amorphous SiO2 with 4.1×10¹⁴ OH/cm², bis(acetylacetonato)dicarbonylruthenium adsorbed on a full inhibitor layer of acetic acid (bound by AcOH + OH* → C2H3O2* + H2O; 3.4 per nm²), less one molecule per cell,, 1.45 nm² slab cell, gas phase at 10 Pa
functional: transition-state theory on ωB97M-V//r2SCAN+rVV10
remark: not checked against measurements; one patch of a glass that a learned potential made; the slab has a lower form; with estimated vibrations
log10 θ_mol,eq (fractional, non-reactive) at 250 °C: -5.4